Formula; Space group; Case; Method; Result
CsRbHgTe; F4̄3m, #216; Sb-on-Te substitution, 1 out of 8; r²SCAN; "a-axis lattice constant 8.837 angstrom; mean distance between the dopant and its 8 nearest neighbours 3.896 angstrom; ΔV_atom/V_atom 0.464 %"
YCrPt₆; P4/mmm, #123; Au-on-Pt substitution (next to 8 Pt and 4 Y), 1 out of 24; r²SCAN; "a-axis lattice constant 4.010 angstrom; lattice parameter c 8.028 angstrom; mean distance between the dopant and its 12 nearest neighbours 2.911 angstrom; ΔV_atom/V_atom 0.496 %"
CaPtSiGe₂; I4mm, #107; -; r²SCAN; "a-axis lattice constant 4.378 angstrom; lattice parameter c 9.913 angstrom"
Nb₃WSi₂C₆; P3m1, #156; Hf-on-Nb substitution (site 1 of 3), 1 out of 9; r²SCAN; "a-axis lattice constant 3.247 angstrom; lattice parameter c 16.82 angstrom; mean distance between the dopant and its 4 nearest neighbours 2.145 angstrom; ΔV_atom/V_atom 0.673 %"